transition-state theory on r2SCAN+rVV10 predicts that the reaction C6H6O3P* + H* → C6H6 + HO3P* at a full inhibitor layer of phenylphosphonic acid (bound by PhPO3H2 + OH* → PC6H5O3* + H* + H2O; 3.3 per nm²) on amorphous HfO2 with 6.7 OH per nm² (1.19 nm² cell) (remark: this method missed its lab check on layers' densities and losses; one patch of a glass that a learned potential made) has an Arrhenius parameter Ea for the forward rate constant at 250 °C of 2.52 eV, a log10 A_fwd (pre-exponential in s⁻¹, T = 250 °C) of 13.2 and a log10(kf/s⁻¹) at 250 °C of -11.1.